First-principles data

PET-OMat-S (machine-learned potential) gives TiMo3 (Fm-3m) a volume of 15.7 Å³ per atom.

DFT (PBEsol) predicts that VMoSi2C4 (P3m1) has a lowest optical phonon at the zone centre (negative if imaginary) of 97.11 cm⁻¹.